DFT-PBEsol run on ZrTaNbN₃ (Amm2, orthorhombic), uniaxial [100] strain of -0.75% finished: volume = 10.8 Å³/atom